Simulation summary

Calculations on a V_O defect in the vicinity of the interface between Al$_2$O$_3$ and the In-terminated (001) surface of InP (0.1 Å into the amorphous Al2O3 from interface 1, the upper cation-terminated (001) face of InP against Al2O3, at a site bonded to 1 Al + 2 In) with HSE06 hybrid DFT (remark: one site in one model; one charge is only metastable; includes a wider rearrangement of the stack; a charge may be bound only by the small cell; this method missed its lab check) yield a defect transition level (0/-1) above E$_V$ of InP of 1.80 eV, an E$_C$ − E$_t$ (0/-1, InP) of -0.47 eV, an ε(0/-1) − E$_{VBM}$, a-Al$_2$O$_3$ of 3.50 eV, an E$_c$ − E(0/-1), amorphous Al$_2$O$_3$ of 1.93 eV, a defect transition level (-1/-2) above E$_V$ of InP of 2.15 eV and an E$_C$ − E$_t$ (-1/-2, InP) of -0.83 eV.